orthorhombic BaPtH4 [#71] (at 300 kelvin) was studied in r2SCAN, where its C_v-weighted anharmonic phonon linewidth as % of frequency equals 3.0.

Within r2SCAN+SOC, orthorhombic Hf2Fe2Co5 [#69] is found to have an orbital magnetic moment of hafnium with spins along the a axis of -0.038 μ_B.

orthorhombic Ni14IrZn [#38] was studied in r2SCAN, where its principal component of the electric field gradient at the iridium site equals -2.52 ×10²¹ V/m², its iridium electric field gradient (EFG) asymmetry parameter equals 1, its size of the Ir NMR quadrupolar coupling C_Q equals 49.7 MHz and its highest pure quadrupole resonance frequency of iridium equals 28.7 MHz.

Within r2SCAN, rhombohedral Y2MnRu3 [#166] is found to have an elastic shear modulus of 27.5 GPa, an elastic modulus of 77.1 GPa and an A^U of 1.8.